Calculated properties

r2SCAN meta-GGA predicts that S-doped Σ3 (112)[1-10] symmetric tilt grain boundary in bcc W (solute on the W site 1.4 Å away from the interface plane, boundary area of 0.74 nm² per solute atom) (remark: this method missed its lab check) has an impurity segregation energy with respect to the substitutional position in bulk W (negative = attractive) of -0.74 eV.